Calculated properties

Q: What does optB88-vdW//rev-vdW-DF2 give for the reaction chain-C6* → CCCCC* + C* on Ru(0001) (chain-C6: a chain of bare carbon atoms) (remark: the same calculation in rev-vdW-DF2 missed its lab check)?
A: The activation energy from the adsorbed reactant is 1.12 eV.